DFT results

[PBEsol ΔSCF on r2SCAN+rVV10 geometries] hydroxylated monoclinic HfO2(-111), with 2.3 terminal OH, 2.3 bridging OH and 2.3 H2O per nm², C atom (in C4H12NSi; bonded to 2 H, N and C; C-N 1.48 Å, C-C 1.52 Å) of the adsorbed product of the step O-H* + SiH2(NEt2)2 → O-SiH2(NEt2)* + HNEt2, coverage 0.76 per nm² (remark: its lab check passed, but had no case like this; the product may have lower forms): binding energy E_b of the carbon 1s level with respect to the vacuum level of the surface without adsorbates (calibrated to one measured line) = 290.71 eV
[r2SCAN ΔSCF on r2SCAN+rVV10 geometries] clean (10-10) surface of AlN, C atom (in C5H2F5O2; bonded to H and 2 C, and to N of the surface) of reacted hexafluoroacetylacetone (enol) (split into C5H2F5O2 (on Al and N) and F (on Al)), at a coverage of 1.08/nm² (remark: its lab check passed, but had no case like this; other products may be lower): binding energy E_b of the carbon 1s level with respect to the vacuum level of the surface without adsorbates (calibrated to one measured line) = 291.62 eV